Calculated properties

ordered ZnSe0.75S0.25 (No. 215), (210) face by r2SCAN meta-GGA → surface energy per unit area 0.77 J/m²
Nb5Te4 (No. 87), (210) face by DFT (PBEsol) (remark: perhaps lowered by a distortion) → surface energy per unit area 0.59 J/m²
Pb15MgTe16 (No. 229), (100) face by r2SCAN meta-GGA (remark: may be polar) → surface energy per unit area 0.28 J/m²
ZrCuGa2 (No. 123), (211) face by r2SCAN meta-GGA → surface energy per unit area 1.69 J/m²
Ba4LaO5 (I4), (001) surface by r2SCAN meta-GGA → surface energy per unit area 0.43 J/m²
Rb8Na16Sb7PSe32 (No. 121), (101) face by r2SCAN meta-GGA (remark: may be polar) → surface energy per unit area 0.36 J/m²
LaMgSi2 (No. 141), (116) face by r2SCAN meta-GGA → surface energy per unit area 0.96 J/m²
Ba2MgCu2 (No. 166), (0001) face by r2SCAN meta-GGA → surface energy per unit area 0.17 J/m²
Li11Nb12O36 (No. 1), (01-4) face by r2SCAN meta-GGA (remark: perhaps lowered by a distortion) → surface energy per unit area 0.87 J/m²
V2IrC (No. 194), (20-21) face by r2SCAN meta-GGA → surface energy per unit area 2.68 J/m²
Ca4ReN4 (No. 2), (-112) face by r2SCAN meta-GGA → surface energy per unit area 0.66 J/m²
ordered Sr0.25Ca0.75SnO3 (No. 6), (12-1) face by r2SCAN meta-GGA → surface energy per unit area 1.48 J/m²
Fe4Co5 (No. 139), (109) face by r2SCAN meta-GGA → surface energy per unit area 2.69 J/m²
TiVCu2 (No. 129), (001) face by r2SCAN meta-GGA → surface energy per unit area 1.76 J/m²
Fe8Ni (No. 12), (30-2) face by r2SCAN meta-GGA → surface energy per unit area 2.65 J/m²
InPS4 (No. 82), (100) face by r²SCAN+rVV10 → surface energy per unit area 0.45 J/m²
monoclinic Rb2MoO4, (11-1) face by r²SCAN+rVV10 → surface energy per unit area 0.35 J/m²
Aurivillius-phase CaBi2Nb2O9, (110) face, same orientation, cut at a different position by r2SCAN meta-GGA (remark: perhaps lowered by a distortion) → surface energy per unit area 0.95 J/m²
β-GeS2 (No. 14), (001) face by r²SCAN+rVV10 → surface energy per unit area 0.10 J/m²
Sc4Mg3Cu (No. 229), (100) face by r2SCAN meta-GGA → surface energy per unit area 1.16 J/m²
La2Ir3Ge5 (Ibam), (010) surface by r2SCAN meta-GGA → surface energy per unit area 1.07 J/m²
SrGa2O4 (No. 14), (010) face by r2SCAN meta-GGA → surface energy per unit area 1.24 J/m²
Zr5Ge3C (P63/mcm), (11-22) surface by r2SCAN meta-GGA → surface energy per unit area 1.84 J/m²
Nb3As (Pm-3n), (211) surface by r2SCAN meta-GGA → surface energy per unit area 1.97 J/m²
FeCo14Ge (P4/mmm), (100) surface by r2SCAN meta-GGA → surface energy per unit area 2.34 J/m²
Pb16AuZr12Ti3O48 (No. 1), (1-10) face by r2SCAN meta-GGA (remark: may be polar) → surface energy per unit area 1.01 J/m²
W5N6 (No. 193), (11-20) face by r2SCAN meta-GGA → surface energy per unit area 2.80 J/m²
KBS2 (No. 167), (01-12) face by r2SCAN meta-GGA → surface energy per unit area 0.21 J/m²
Fe2MnGe (No. 225), (110) face by r2SCAN meta-GGA → surface energy per unit area 1.63 J/m²
TaTe5 (No. 63), (010) face by r2SCAN meta-GGA → surface energy per unit area 0.04 J/m²
La5N4 (Immm), (010) surface by r2SCAN meta-GGA → surface energy per unit area 0.68 J/m²
Cu4CdGe2S7 (No. 9), (010) face by r2SCAN meta-GGA → surface energy per unit area 0.49 J/m²